Computed values

formula, symmetry, case, method, remark, top zone-centre optical mode [cm-1], measured
Nb2O5, Pmmn, +1% uniaxial strain along [001], CHGNet 0.3.0 (machine-learned potential), without LO-TO splitting, 868, "unstrained Nb2O5 (H, P2/m): highest zone-centre phonon 995 cm⁻¹ (298 K)"